Relaxed structures from a DFT study of In on Hf's site near the interface of amorphous HfO2 on amorphous InGaZn4O7

They can include metastable forms and reference structures, such as a clean host or a free molecule. Learned potentials proposed many of the starting structures, and made any amorphous part.

A periodic cell (Ga22Hf79In23O314Zn88, net moment 1 μB), relaxed in HSE06:
526
Lattice="11 11 0 -11 11 0 0 0 26.5684" pbc="T T T"
O 7.23 11.716 0.029
O -6.687 8.644 0.114
O -0.046 18.118 0.543
O 3.009 6.707 0.583
O -0.105 7.072 0.596
O 2.917 17.478 0.605
In 1.63 2.577 0.801
In 1.716 13.504 0.765
O -1.337 20.498 0.845
O 6.598 8.891 0.896
O -1.349 9.5 0.934
O -4.317 8.944 0.964
Zn 0.006 10.88 1.014
Zn 0.103 21.858 1.043
Zn -3.691 7.101 1.143
Zn 5.686 12.747 1.128
Zn -3.679 18.069 1.091
O 1.495 4.577 1.329
O 1.728 9.927 1.256
O -4.858 16.535 1.35
O -4.847 5.512 1.379
Zn -8.214 8.377 1.425
O 4.991 10.932 1.379
Zn -5.095 12.804 1.37
O 1.343 15.43 1.376
O -9.192 9.995 1.492
O -5.828 10.994 1.519
Zn 2.573 8.313 1.613
In 7.894 10.418 1.582
In -3.1 10.491 1.6
Zn 4.407 6.099 1.933
Zn 4.396 17.077 1.924
O 0.063 1.694 1.976
Zn 3.181 11.066 2.039
O -0.059 12.628 1.963
Zn -7.681 11.059 2.128
Zn -0.889 7.928 2.197
Zn -0.834 18.946 2.168
O -3.132 12.427 2.28
O -8.248 12.903 2.423
Zn 5.361 9.227 2.508
O 2.666 12.889 2.517
Zn -5.546 9.169 2.592
O -5.499 14.173 2.637
O -2.094 4.032 2.67
Zn -4.073 4.27 2.68
Ga -1.644 13.364 2.705
O 5.64 13.873 2.667
O -2.057 15.128 2.657
Zn -4.033 15.358 2.69
O -2.582 18.223 2.748
Ga -1.462 2.364 2.838
O -2.591 7.196 2.812
O 4.083 7.861 2.804
O -6.854 7.791 2.86
O 8.562 11.829 2.883
Zn 1.49 5.154 3.136
Zn 1.496 16.135 3.14
O 3.493 5.444 3.568
O -3.952 9.941 3.598
O 6.872 9.877 3.574
O 3.525 16.351 3.556
O 0.151 17.503 3.635
Zn 1.137 1.779 3.73
O 0.125 6.467 3.654
Zn 1.002 12.895 3.698
In -7.195 14.244 3.718
In 3.839 14.196 3.688
O -0.751 9.144 3.933
O 3.915 10.585 3.928
O -0.809 20.157 3.886
O -6.924 10.479 3.953
In -1.956 5.652 4.124
In -1.914 16.694 4.101
Zn 8.117 8.591 4.338
O 1.79 3.566 4.368
Zn -2.804 8.641 4.44
Zn 9.631 11.036 4.392
Zn -5.193 11.246 4.419
Zn 5.697 11.256 4.404
O 1.76 14.559 4.399
O 2.152 8.352 4.55
O -1.007 12.881 4.463
O -0.785 1.971 4.588
O -3.908 4.845 4.591
Ga 3.561 7.009 4.647
O -3.861 15.854 4.618
Ga 3.591 17.996 4.61
O 2.186 19.353 4.6
Zn -0.863 10.941 4.712
Ga 0.387 18.998 4.732
Ga 0.376 7.914 4.781
Ga 2.714 10.031 5.146
O -9.5 11.349 5.077
O 1.267 11.308 5.085
O -5.98 13.067 5.062
O 4.989 13.099 5.098
Ga -8.186 10.014 5.151
Zn -4.606 14.346 5.479
Zn 6.4 14.349 5.521
O 5.066 7.412 5.622
O -2.726 18.175 5.64
O -2.716 7.158 5.678
O -5.939 7.387 5.658
O -0.93 15.965 5.845
Zn 1.085 4.661 5.865
O -0.925 4.957 5.863
Zn 1.071 15.693 5.858
Zn -4.48 6.138 6.043
Zn -4.476 17.138 6.039
Zn -1.359 3.048 6.144
O -2.082 10.421 6.119
O 8.833 10.478 6.059
Zn -1.415 14.062 6.064
O 2.435 6.103 6.217
O 2.434 17.09 6.185
O -4.979 10.838 6.405
O 5.966 10.876 6.389
O 0.087 18.949 6.545
Ga 1.217 1.321 6.614
O 0.096 7.913 6.588
Ga 1.182 12.345 6.639
Zn 5.355 8.986 6.723
O -3.205 13.415 6.73
O 7.794 13.438 6.748
Zn -5.659 8.94 6.816
Zn -6.314 12.296 6.795
Zn 4.654 12.339 6.819
O 0.564 3 6.937
O -7.672 9.495 6.89
O 3.279 9.499 6.857
Ga 7.647 11.534 6.948
O 0.482 14 6.901
O -5.615 15.534 6.876
O 5.396 15.529 6.898
Ga -3.306 11.5 6.954
Zn -0.846 20.611 7.218
In -1.527 6.547 7.332
In -1.524 17.58 7.292
Zn -0.808 9.563 7.372
O 2.838 12.125 7.417
Zn 3.725 5.297 7.496
O -8.121 12.129 7.451
Zn 3.738 16.329 7.464
Zn 2.044 18.705 7.495
Zn 1.995 7.673 7.555
O 0.126 0.29 7.685
O 0.121 11.299 7.72
O -3.335 5.52 8.021
O -3.336 16.527 7.99
O 6.328 8.346 8.334
O -4.701 8.329 8.419
In -4.386 14.666 8.408
Ga -8.299 10.463 8.491
Ga 2.665 10.468 8.47
O -5.721 13.036 8.514
O 5.233 13.064 8.537
In 6.597 14.688 8.451
Zn 0.678 3.886 8.722
O -0.289 5.57 8.73
Zn 0.643 14.904 8.692
O -0.315 16.593 8.718
O -1.645 19.439 8.657
O 3.488 6.903 8.839
O -1.606 8.396 8.755
O 1.463 9.104 8.843
O -3.287 11.256 8.761
O 7.668 11.278 8.752
O 3.511 17.884 8.758
O 1.508 20.085 8.849
O 2.647 4.164 8.898
O 2.608 15.166 8.914
Zn -7.667 13.352 9.202
Zn 3.308 13.377 9.24
Ga 0.268 0.917 9.42
Zn 4.636 8.361 9.45
Ga 0.266 11.934 9.448
In -4.24 6.501 9.609
O -6.783 10.25 9.639
O 4.195 10.259 9.592
Zn -5.233 11.533 9.624
Zn 5.734 11.562 9.63
In -4.236 17.463 9.595
Zn -6.419 8.312 9.662
O -0.286 2.587 9.807
In -3.286 9.352 9.831
In 7.674 9.362 9.777
O -8.943 11.779 9.841
O 2.064 11.786 9.848
O -0.289 13.607 9.81
O -5.628 15.914 10.023
O 5.374 15.943 10.07
In -0.131 19.93 10.147
In -0.065 8.952 10.295
In 3.325 5.518 10.449
O -0.861 10.904 10.408
O 10.123 10.877 10.36
Zn -2.71 12.36 10.441
O -3.604 14.132 10.398
O 7.363 14.119 10.422
In 3.319 16.563 10.421
Ga -0.697 5.925 10.459
Zn 8.259 12.344 10.454
Ga -0.709 16.924 10.455
O 6.069 7.987 10.832
O -2.541 6.12 10.869
O -4.765 8.049 10.928
O -2.553 17.112 10.872
O 0.55 7.133 11.043
O -6.915 13.11 11.04
O 0.476 18.187 11.045
O -4.055 11.014 11.113
O 6.892 10.99 11.096
O 4.066 13.117 11.072
Zn -5.413 14.358 11.343
Zn 5.564 14.377 11.382
O -2.08 19.877 11.443
O -2.002 8.884 11.5
In -7.648 11.019 11.547
In 3.344 10.989 11.546
Zn -2.555 4.274 11.618
O -7.263 7.337 11.578
Zn -2.54 15.263 11.626
O -0.557 4.553 11.705
O -0.519 15.569 11.706
Zn -0.222 2.618 11.762
Zn -0.227 13.626 11.771
O 1.612 9.815 11.938
O -9.389 9.927 11.999
O 2.322 4.613 12.074
O 3.723 6.921 12.06
O 2.432 15.721 12.148
Zn 2.008 19.058 12.084
Zn 2.055 7.957 12.156
Zn 9.494 10.591 12.235
Zn -1.548 10.631 12.272
O -1.898 12.612 12.324
O 9.101 12.573 12.297
Zn -8.24 13.686 12.413
Zn 2.743 13.708 12.402
Zn -2.719 7.402 12.509
Zn -2.668 18.395 12.521
Ga 5.187 7.95 12.552
Ga -5.824 8.022 12.579
O 4.735 9.732 12.572
O -6.233 9.827 12.636
O 1.026 1.873 12.996
Zn -4.559 10.818 12.97
Zn 6.394 10.774 12.956
O 1.038 12.839 12.966
Zn 0.578 5.428 13.067
Zn 0.605 16.47 13.071
O -5.838 15.018 13.159
O 5.148 14.994 13.217
O -4.471 7.028 13.407
O 6.573 7.052 13.403
O -2.817 4.076 13.538
O 3.753 11.911 13.477
O -7.28 12.001 13.471
O -2.8 15.107 13.547
Zn 3.498 5.114 13.619
Zn 1.063 10.847 13.694
Zn -9.939 10.886 13.722
O 1.477 18.148 13.706
O 1.386 7.11 13.759
O -4.428 12.636 13.824
O 6.546 12.601 13.813
Zn 3.485 15.964 13.826
O -1.413 17.659 13.846
Zn -4.496 5.096 13.942
O -1.481 6.658 13.867
O -0.786 9.967 13.922
Ga 8.275 13.246 13.855
Ga -2.7 13.281 13.901
Zn -4.498 16.109 13.94
O -0.785 20.957 13.904
Zn -0.272 8.092 14.34
O -3.795 9.589 14.308
O 7.185 9.606 14.329
Zn -0.217 19.108 14.315
O 2.965 3.237 14.428
O 2.929 14.13 14.411
O -0.067 4.259 14.632
O -6.482 8.148 14.632
Zn 4.095 10.239 14.609
Zn -6.921 10.3 14.59
O -0.053 15.266 14.613
O 4.54 8.204 14.725
Hf 4.809 13.198 14.712
Hf -6.177 13.263 14.683
O -8.785 9.747 14.928
O 2.197 9.71 14.876
Hf 1.148 2.697 14.994
Hf 1.095 13.65 15.005
O -1.652 12.546 15.222
O 9.285 12.502 15.196
Hf -1.748 5.235 15.302
Hf -1.727 16.243 15.294
O 3.116 5.764 15.436
Hf 2.583 7.711 15.389
Hf -2.224 10.296 15.436
Hf 8.782 10.29 15.435
Hf 2.605 18.709 15.39
Hf -4.465 7.843 15.518
Hf 6.535 7.859 15.532
O 3.046 16.736 15.538
O -3.759 5.88 15.593
O 0.973 11.811 15.604
O -10.03 11.866 15.629
O -3.737 16.897 15.588
O -6.219 11.709 16.022
O 4.793 11.666 16.048
O -5.884 14.789 16.047
O 0.651 7.926 16.149
O -2.526 8.33 16.145
O 5.024 14.747 16.083
O 0.664 18.891 16.113
O -2.499 19.321 16.127
O -2.848 3.743 16.213
O -2.819 14.749 16.213
O 7.585 11.4 16.649
O -3.442 11.459 16.576
O -0.736 9.953 16.71
O -0.7 20.95 16.691
O 1.829 3.314 16.828
O 1.817 14.257 16.809
Hf -9.658 10.247 16.879
Hf 1.323 10.216 16.864
O -5.607 6.579 17.014
O 5.392 6.566 17.012
O -5.135 9.117 16.988
Hf 3.37 4.651 17.121
O -1.223 5.993 17.062
O 2.924 8.747 17.147
O 5.898 9.084 17.053
O -1.215 16.976 17.073
O -8.054 8.729 17.16
Hf 8.733 13.077 17.215
Hf 3.346 15.6 17.226
Hf -2.264 13.081 17.254
Hf -4.407 15.724 17.346
Hf -4.426 4.695 17.365
Hf -0.857 7.959 17.516
Hf -0.822 18.951 17.496
Hf 5.844 11.046 17.709
Hf -5.154 11.085 17.667
O -0.775 3.482 18.044
O 1.948 11.63 18.093
O -9.077 11.675 18.111
O -0.745 14.464 18.058
Hf -6.493 7.933 18.181
Hf 4.469 7.921 18.174
O -0.893 1.004 18.338
O 2.946 6.229 18.333
O -0.857 11.999 18.329
O 7.224 13.802 18.325
O -3.73 13.921 18.358
O 3.003 17.233 18.427
Hf 0.887 2.286 18.512
Hf 0.911 13.229 18.518
O -6.125 15.293 18.479
O 4.887 15.259 18.548
O 0.517 20.213 18.643
O -3.332 5.772 18.698
O 0.48 9.24 18.659
O -3.305 16.861 18.748
O -2.189 19.636 18.928
O -2.201 8.666 18.966
O -6.278 9.909 18.972
O 4.674 9.878 18.988
O -3.522 11.339 19.043
O 7.403 11.212 19.126
O 2.287 3.802 19.223
Hf -1.464 5.091 19.154
O 0.14 6.64 19.186
O -5.91 12.525 19.202
O 2.32 14.791 19.168
Hf -1.396 16.083 19.155
O 0.183 17.625 19.181
O 5.085 12.48 19.272
Hf -1.694 10.626 19.633
Hf 9.282 10.6 19.602
O 5.561 7.342 19.826
O -5.372 7.458 19.869
Hf 1.764 5.664 20.071
Hf 4.154 14.223 20.143
Hf -6.825 14.267 20.067
Hf 1.801 16.649 20.101
Hf -3.359 18.549 20.171
Hf -3.346 7.727 20.337
Hf 7.158 12.987 20.343
O -2.395 3.599 20.393
Hf -3.788 13.042 20.357
O -2.323 14.634 20.431
O 0.582 2.001 20.508
Hf 1.098 8.882 20.466
O 0.671 12.915 20.508
Hf 1.115 19.881 20.471
Hf -6.627 11.03 20.562
Hf 4.377 10.976 20.614
O 2.651 7.529 20.673
O -8.585 10.376 20.671
O -0.032 15.602 20.721
O -0.123 4.637 20.751
O 2.42 10.346 20.765
O 2.663 18.528 20.771
O -2.107 6.363 20.939
O 8.918 12.112 20.904
O -2.025 12.165 20.896
O -2.009 17.354 20.903
O -0.167 21.375 21.034
O -0.172 10.357 21.088
O -5.104 14.517 21.066
O 3.505 4.958 21.237
O -7.671 12.728 21.153
O 5.867 14.427 21.151
O 8.365 9.478 21.292
O -2.708 9.561 21.307
O 3.365 12.675 21.258
O 3.402 15.825 21.306
O 6.144 11.528 21.545
O -4.854 11.574 21.455
Hf -0.89 13.744 21.528
Hf -1.021 2.734 21.562
Hf 4.662 7.334 21.685
Hf -6.317 7.433 21.722
O 4.83 9.367 21.804
O -6.25 9.483 21.871
Hf -9.425 11.824 21.885
O -0.087 7.918 21.999
Hf 1.623 11.776 22.036
O -0.054 18.934 22.023
O 6.757 7.801 22.058
O -4.284 7.997 22.204
O 1.344 5.832 22.325
O 1.313 16.838 22.363
Hf -0.863 5.854 22.457
Hf 6.751 9.875 22.543
Hf -0.865 16.913 22.486
O -5.31 5.923 22.659
Hf -4.381 10.056 22.707
O -3.309 13.517 22.729
O 7.769 13.557 22.755
O 1.528 13.915 22.831
O 1.596 3.059 22.877
O 5.561 5.913 22.873
Hf -1.058 20.89 22.897
O -0.202 1.117 23.009
O -9.598 9.713 23.003
Hf -1.058 9.937 22.963
O -0.214 12.102 23.037
Hf -4.545 15.084 22.966
Hf 6.445 15.114 23.01
Hf 2.821 4.51 23.13
O 1.376 9.692 23.122
O -0.788 3.917 23.212
O -0.796 14.934 23.205
Hf 2.66 15.457 23.197
O 3.475 7.564 23.34
O -7.422 7.491 23.398
Hf 1.44 7.629 23.406
O -2.804 16.505 23.404
Hf 1.531 18.656 23.439
O -2.795 5.495 23.483
O -2.732 10.931 23.595
O 8.233 10.882 23.614
O -6.449 14.423 23.572
O 4.479 14.554 23.645
O -8.483 11.854 23.722
O -2.147 8.328 23.829
O -2.155 19.272 23.773
O 2.66 11.684 23.881
Hf 7.067 7.101 24.138
Hf -3.89 7.143 24.154
O 6.195 8.95 24.344
O -5.323 11.619 24.266
O -0.163 6.643 24.419
Hf 0.389 2.506 24.542
O -4.921 8.951 24.514
Hf 0.253 13.551 24.548
O -0.083 17.75 24.456
O 5.59 11.86 24.555
Hf 7.693 12.553 24.631
Hf -3.358 12.531 24.651
O 2.516 5.716 24.759
Hf -6.956 12.847 24.847
O 2.372 16.795 24.751
O -0.296 20.754 24.825
Zn -1.951 4.217 24.929
O -0.305 9.811 24.924
Hf 3.966 13.003 24.878
Hf -9.209 10.44 24.99
O 7.04 14.594 25.011
O -3.945 14.662 24.986
Zn -2.049 15.28 24.959
O -1.559 2.186 25.194
Hf 1.892 10.272 25.211
O -1.608 13.138 25.239
O -5.413 6.209 25.289
O 1.695 8.146 25.343
O 2.139 14.204 25.285
O 2.058 19.438 25.27
O 2.331 2.959 25.43
O 5.525 6.385 25.434
Hf 3.805 7.377 25.355
Hf -7.141 7.2 25.45
Hf -1.155 19.114 25.647
O -0.048 4.199 25.72
Hf -1.12 8.114 25.667
O 3.78 9.37 25.711
O -0.254 15.252 25.729
O -7.393 11.059 25.838
O -2.802 17.974 25.908
O 0.805 0.942 26.01
O -2.815 7.056 25.951
In 5.677 10.206 25.991
O 0.784 11.962 25.981
Hf -5.493 10.189 26.098
Hf 1.099 5.746 26.292
O -3.796 11.416 26.344
Zn -5.222 15.492 26.267
Zn 5.82 15.495 26.277
Hf 1.042 16.636 26.349
O 2.927 11.846 26.42
O -6.005 13.681 26.394
O 4.691 13.928 26.507
